Calculations on rhombohedral NiRhO3(01-12) (space group R3c) (slab: large) with r2SCAN meta-GGA yield an adsorption energy of H2O by r2SCAN of -1.33 eV, an adsorption energy of NH3 by r2SCAN of -1.78 eV and an adsorption energy of H2O less that of NH3 by r2SCAN of 0.45 eV.